{"formula": "amorphous In-Ga-Zn-O (In:Ga:Zn = 1:4:1)", "case": "Ga atom (neighbours O at 1.87, 1.94, 1.94, 1.97, 2.14 and 2.32 Å; nearest metal Ga at 2.90 Å; 4.03 Å from the defect) at interstitial H (charge 0; as a hydroxyl; nearest metals Ga at 2.1 Å, Ga at 2.4 Å, Zn at 2.4 Å, Ga at 2.6 Å and Ga at 3.3 Å)", "xc": "r²SCAN", "remark": "not checked against measurements; a learned potential made the glass; it may ionize in a larger cell; this method's Ga and In couplings were 30 to 70% too small in two measured radicals; the isotropic part lacks core polarization; this form is never the stable one in HSE06", "a_iso for ⁶⁹Ga [MHz]": 75.0, "smallest-magnitude ⁶⁹Ga A-tensor principal value [MHz]": 73.3, "⁶⁹Ga hyperfine coupling Ayy (intermediate-magnitude principal value) [MHz]": 73.6, "⁶⁹Ga hyperfine principal value (largest in magnitude) [MHz]": 78.1}
{"formula": "amorphous InGaZnO4 of low density (4.75 g/cm³)", "case": "Ga atom (neighbours O at 1.79, 1.80 and 1.84 Å; nearest metal Zn at 2.85 Å; 1.9 Å from the defect) at an O vacancy (charge +1; the missing O was bonded to 2 In and 1 Ga; nearest metals In at 1.6 Å, Ga at 1.9 Å, Zn at 2.5 Å, In at 2.8 Å and Ga at 3.0 Å)", "xc": "HSE06 on r2SCAN geometries", "remark": "not checked against measurements; a learned potential made the glass; this method's Ga and In couplings were 30 to 70% too small in two measured radicals; the isotropic part lacks core polarization; this form is never the stable one in HSE06", "a_iso for ⁶⁹Ga [MHz]": 386, "smallest-magnitude ⁶⁹Ga A-tensor principal value [MHz]": 339, "⁶⁹Ga hyperfine coupling Ayy (intermediate-magnitude principal value) [MHz]": 342, "⁶⁹Ga hyperfine principal value (largest in magnitude) [MHz]": 476}
{"formula": "amorphous In-Ga-Zn oxide (In:Ga:Zn = 1:3:6)", "case": "Ga atom (neighbours O at 1.83, 1.83, 1.86 and 1.89 Å; nearest metal Zn at 2.74 Å; 4.77 Å from the defect) at an O vacancy (charge +1; the missing O was bonded to 2 Ga and 1 Zn; nearest metals Ga at 1.7 Å, Zn at 2.6 Å, Zn at 3.1 Å, Ga at 3.2 Å and Zn at 3.5 Å)", "xc": "r²SCAN", "remark": "not checked against measurements; a learned potential made the glass; this method's Ga and In couplings were 30 to 70% too small in two measured radicals; the isotropic part lacks core polarization; this form is never the stable one in HSE06", "a_iso for ⁶⁹Ga [MHz]": 89.5, "smallest-magnitude ⁶⁹Ga A-tensor principal value [MHz]": 86.7, "⁶⁹Ga hyperfine coupling Ayy (intermediate-magnitude principal value) [MHz]": 87.0, "⁶⁹Ga hyperfine principal value (largest in magnitude) [MHz]": 94.6}
{"formula": "amorphous In-Ga oxide (In:Ga = 1:5)", "case": "Ga atom (neighbours O at 1.84, 1.85, 1.86 and 1.89 Å; nearest metal Ga at 3.28 Å; 3.02 Å from the defect) at interstitial H (charge 0; as unbonded H; nearest metals Ga at 2.2 Å, Ga at 2.9 Å, Ga at 3.0 Å, Ga at 3.1 Å and Ga at 3.1 Å)", "xc": "LAK on r2SCAN geometries", "remark": "a learned potential made the glass; the isotropic part lacks core polarization; this form is never the stable one in HSE06", "a_iso for ⁶⁹Ga [MHz]": -12.1, "smallest-magnitude ⁶⁹Ga A-tensor principal value [MHz]": -11.5, "⁶⁹Ga hyperfine coupling Ayy (intermediate-magnitude principal value) [MHz]": -12.3, "⁶⁹Ga hyperfine principal value (largest in magnitude) [MHz]": -12.4}
{"formula": "amorphous In-Ga-Zn-O (In:Ga:Zn = 5:1:6)", "case": "Ga atom (neighbours O at 1.80, 1.82 and 1.86 Å; nearest metal Zn at 2.91 Å; 1.6 Å from the defect) with the most spin in its sphere at an O vacancy (charge +1; the missing O was bonded to 1 In, 1 Ga and 2 Zn; nearest metals Ga at 1.6 Å, In at 2.1 Å, Zn at 2.2 Å, Zn at 2.9 Å and Zn at 2.9 Å)", "xc": "LAK on r2SCAN geometries", "remark": "not checked against measurements; a learned potential made the glass; it may ionize in a larger cell; the isotropic part lacks core polarization; this form is never the stable one in HSE06", "a_iso for ⁶⁹Ga [MHz]": 767, "smallest-magnitude ⁶⁹Ga A-tensor principal value [MHz]": 711, "⁶⁹Ga hyperfine coupling Ayy (intermediate-magnitude principal value) [MHz]": 712, "⁶⁹Ga hyperfine principal value (largest in magnitude) [MHz]": 879}
{"formula": "amorphous Ga-Zn-O with Ga:Zn = 1:1", "case": "Ga atom (neighbours O at 1.85, 1.86 and 1.87 Å; H at 1.70 Å; nearest metal Ga at 3.06 Å; 1.7 Å from the defect) at an O vacancy holding one H (charge 0; as H on metal; the missing O was bonded to 2 Ga and 1 Zn; nearest metals Ga at 1.8 Å, Ga at 2.0 Å, Zn at 2.4 Å, Ga at 3.6 Å and Ga at 3.7 Å)", "xc": "r²SCAN", "remark": "not checked against measurements; a learned potential made the glass; this method's Ga and In couplings were 30 to 70% too small in two measured radicals; the isotropic part lacks core polarization; this form is never the stable one in HSE06", "a_iso for ⁶⁹Ga [MHz]": 377, "smallest-magnitude ⁶⁹Ga A-tensor principal value [MHz]": 359, "⁶⁹Ga hyperfine coupling Ayy (intermediate-magnitude principal value) [MHz]": 360, "⁶⁹Ga hyperfine principal value (largest in magnitude) [MHz]": 413}
{"formula": "amorphous Ga-Zn-O with Ga:Zn = 5:1", "case": "Ga atom (neighbours O at 1.83, 1.84, 1.86 and 1.87 Å; H at 2.14 Å; nearest metal Ga at 3.20 Å; 2.14 Å from the defect) at interstitial H (charge 0; as H on metal; nearest metals Ga at 2.0 Å, Ga at 2.1 Å, Ga at 2.3 Å, Ga at 2.5 Å and Ga at 3.0 Å)", "xc": "HSE06 on r2SCAN geometries", "remark": "a learned potential made the glass; this method's Ga and In couplings were 30 to 70% too small in two measured radicals; the isotropic part lacks core polarization; this form is never the stable one in HSE06", "a_iso for ⁶⁹Ga [MHz]": -88.9, "smallest-magnitude ⁶⁹Ga A-tensor principal value [MHz]": -85.3, "⁶⁹Ga hyperfine coupling Ayy (intermediate-magnitude principal value) [MHz]": -89.6, "⁶⁹Ga hyperfine principal value (largest in magnitude) [MHz]": -91.7}
{"formula": "amorphous Ga2O3", "case": "Ga atom (neighbours O at 1.84, 1.84, 1.85 and 1.85 Å; nearest metal Ga at 3.00 Å; 4.59 Å from the defect) at an O vacancy (charge +1; the missing O was bonded to 3 Ga; nearest metals Ga at 1.7 Å, Ga at 1.8 Å, Ga at 2.1 Å, Ga at 3.1 Å and Ga at 3.1 Å)", "xc": "r²SCAN", "remark": "not checked against measurements; a learned potential made the glass; this method's Ga and In couplings were 30 to 70% too small in two measured radicals; the isotropic part lacks core polarization; this form is never the stable one in HSE06", "a_iso for ⁶⁹Ga [MHz]": 134, "smallest-magnitude ⁶⁹Ga A-tensor principal value [MHz]": 131, "⁶⁹Ga hyperfine coupling Ayy (intermediate-magnitude principal value) [MHz]": 132, "⁶⁹Ga hyperfine principal value (largest in magnitude) [MHz]": 140}
{"formula": "amorphous In-Ga-Zn-O (In:Ga:Zn = 1:3:2)", "case": "Ga atom (neighbours O at 1.82, 1.85 and 1.86 Å; nearest metal Zn at 2.97 Å; 2.07 Å from the defect) with the most spin in its sphere at an O vacancy holding two H (charge +1; as one H on metal and a hydroxyl; the missing O was bonded to 2 Ga and 2 Zn; nearest metals Zn at 1.7 Å, Ga at 1.9 Å, Ga at 2.3 Å, Zn at 2.5 Å and Ga at 3.4 Å)", "xc": "LAK on r2SCAN geometries", "remark": "not checked against measurements; a learned potential made the glass; it may ionize in a larger cell; the isotropic part lacks core polarization; this form is never the stable one in HSE06", "a_iso for ⁶⁹Ga [MHz]": 1280, "smallest-magnitude ⁶⁹Ga A-tensor principal value [MHz]": 1219, "⁶⁹Ga hyperfine coupling Ayy (intermediate-magnitude principal value) [MHz]": 1220, "⁶⁹Ga hyperfine principal value (largest in magnitude) [MHz]": 1401}
{"formula": "amorphous In-Ga-Zn-O (In:Ga:Zn = 1:1:4)", "case": "Ga atom (neighbours O at 1.81, 1.82, 1.84 and 1.89 Å; nearest metal Zn at 2.79 Å; 4.6 Å from the defect) at an O vacancy (charge +1; the missing O was bonded to 1 In, 1 Ga and 1 Zn; nearest metals Ga at 1.7 Å, In at 2.1 Å, Zn at 2.4 Å, In at 3.5 Å and In at 3.5 Å)", "xc": "LAK on r2SCAN geometries", "remark": "not checked against measurements; a learned potential made the glass; it may ionize in a larger cell; the isotropic part lacks core polarization; this form is never the stable one in HSE06", "a_iso for ⁶⁹Ga [MHz]": 84.0, "smallest-magnitude ⁶⁹Ga A-tensor principal value [MHz]": 78.0, "⁶⁹Ga hyperfine coupling Ayy (intermediate-magnitude principal value) [MHz]": 79.0, "⁶⁹Ga hyperfine principal value (largest in magnitude) [MHz]": 95.0}
{"formula": "amorphous In-Ga-Zn-O (In:Ga:Zn = 1:2:1)", "case": "Ga atom (neighbours O at 1.85, 1.89, 2.06 and 2.08 Å; H at 1.69 Å; nearest metal Zn at 2.88 Å; 1.69 Å from the defect) at an O vacancy holding one H (charge 0; as H on metal; the missing O was bonded to 2 In, 1 Ga and 1 Zn; nearest metals In at 1.7 Å, Zn at 1.9 Å, Ga at 2.5 Å, In at 2.7 Å and Zn at 3.9 Å)", "xc": "r²SCAN", "remark": "not checked against measurements; a learned potential made the glass; this method's Ga and In couplings were 30 to 70% too small in two measured radicals; the isotropic part lacks core polarization; this form is never the stable one in HSE06", "a_iso for ⁶⁹Ga [MHz]": 501, "smallest-magnitude ⁶⁹Ga A-tensor principal value [MHz]": 478, "⁶⁹Ga hyperfine coupling Ayy (intermediate-magnitude principal value) [MHz]": 481, "⁶⁹Ga hyperfine principal value (largest in magnitude) [MHz]": 542}
{"formula": "amorphous Ga-Zn oxide (Ga:Zn = 1:5)", "case": "Ga atom (neighbours O at 1.82, 1.84, 1.88 and 1.93 Å; nearest metal Zn at 3.03 Å; 4.77 Å from the defect) at an O vacancy (charge +1; the missing O was bonded to 2 Ga and 1 Zn; nearest metals Ga at 1.8 Å, Ga at 2.0 Å, Zn at 2.6 Å, Zn at 3.0 Å and Zn at 3.4 Å)", "xc": "HSE06 on r2SCAN geometries", "remark": "not checked against measurements; a learned potential made the glass; this method's Ga and In couplings were 30 to 70% too small in two measured radicals; the isotropic part lacks core polarization; this form is never the stable one in HSE06", "a_iso for ⁶⁹Ga [MHz]": 56.9, "smallest-magnitude ⁶⁹Ga A-tensor principal value [MHz]": 53.4, "⁶⁹Ga hyperfine coupling Ayy (intermediate-magnitude principal value) [MHz]": 53.6, "⁶⁹Ga hyperfine principal value (largest in magnitude) [MHz]": 63.6}
{"formula": "amorphous Ga-Zn-O with Ga:Zn = 2:1", "case": "Ga atom (neighbours O at 1.82, 1.84 and 1.88 Å; nearest metal Ga at 2.80 Å; 1.48 Å from the defect) at an O vacancy (charge +1; the missing O was bonded to 3 Ga; nearest metals Ga at 1.5 Å, Ga at 2.0 Å, Ga at 2.9 Å, Zn at 3.4 Å and Ga at 3.5 Å)", "xc": "HSE06 on r2SCAN geometries", "remark": "not checked against measurements; a learned potential made the glass; this method's Ga and In couplings were 30 to 70% too small in two measured radicals; the isotropic part lacks core polarization; this form is never the stable one in HSE06", "a_iso for ⁶⁹Ga [MHz]": 960, "smallest-magnitude ⁶⁹Ga A-tensor principal value [MHz]": 899, "⁶⁹Ga hyperfine coupling Ayy (intermediate-magnitude principal value) [MHz]": 904, "⁶⁹Ga hyperfine principal value (largest in magnitude) [MHz]": 1077}
{"formula": "amorphous Ga-Zn oxide (Ga:Zn = 1:2)", "case": "Ga atom (neighbours O at 1.83, 1.83, 1.85 and 1.89 Å; nearest metal Zn at 2.84 Å; 3.99 Å from the defect) at an O vacancy (charge +1; the missing O was bonded to 4 Zn; nearest metals Zn at 1.8 Å, Zn at 2.4 Å, Zn at 2.5 Å, Zn at 2.5 Å and Ga at 3.2 Å)", "xc": "HSE06 on r2SCAN geometries", "remark": "not checked against measurements; a learned potential made the glass; this method's Ga and In couplings were 30 to 70% too small in two measured radicals; the isotropic part lacks core polarization; this form is never the stable one in HSE06", "a_iso for ⁶⁹Ga [MHz]": 33.3, "smallest-magnitude ⁶⁹Ga A-tensor principal value [MHz]": 31.9, "⁶⁹Ga hyperfine coupling Ayy (intermediate-magnitude principal value) [MHz]": 32.1, "⁶⁹Ga hyperfine principal value (largest in magnitude) [MHz]": 35.8}
{"formula": "amorphous In-Ga-O with In:Ga = 1:2", "case": "Ga atom (neighbours O at 1.86, 1.87, 1.88, 1.94 and 2.35 Å; nearest metal Ga at 3.10 Å; 2.8 Å from the defect) at interstitial H (charge 0; as H on metal; nearest metals Ga at 2.0 Å, Ga at 2.7 Å, Ga at 2.8 Å, Ga at 3.0 Å and Ga at 3.1 Å)", "xc": "LAK on r2SCAN geometries", "remark": "a learned potential made the glass; the isotropic part lacks core polarization; this form is never the stable one in HSE06", "a_iso for ⁶⁹Ga [MHz]": -21.1, "smallest-magnitude ⁶⁹Ga A-tensor principal value [MHz]": -19.7, "⁶⁹Ga hyperfine coupling Ayy (intermediate-magnitude principal value) [MHz]": -21.7, "⁶⁹Ga hyperfine principal value (largest in magnitude) [MHz]": -21.9}
{"formula": "amorphous In-Ga-Zn-O (In:Ga:Zn = 3:2:1)", "case": "Ga atom (neighbours O at 1.83 and 1.83 Å; H at 1.76 Å; nearest metal Zn at 2.81 Å; 1.76 Å from the defect) with the most spin in its sphere at an O vacancy holding one H (charge 0; as H on metal; the missing O was bonded to 2 In and 1 Ga; nearest metals Ga at 1.9 Å, In at 2.0 Å, In at 2.3 Å, Ga at 3.3 Å and Zn at 3.4 Å)", "xc": "HSE06 on r2SCAN geometries", "remark": "not checked against measurements; a learned potential made the glass; it may ionize in a larger cell; this method's Ga and In couplings were 30 to 70% too small in two measured radicals; the isotropic part lacks core polarization; this form is never the stable one in HSE06", "a_iso for ⁶⁹Ga [MHz]": 3152, "smallest-magnitude ⁶⁹Ga A-tensor principal value [MHz]": 3072, "⁶⁹Ga hyperfine coupling Ayy (intermediate-magnitude principal value) [MHz]": 3078, "⁶⁹Ga hyperfine principal value (largest in magnitude) [MHz]": 3306}